{"compound": "Li2NiO3", "space_group": "C2/m", "method": "r2SCAN+U", "bulk modulus B_0 [GPa]": 133}
{"compound": "CdBrCl", "space_group": "P6₃mc, no. 186", "method": "HSE06", "theoretical band gap E_g [eV]": 4.20}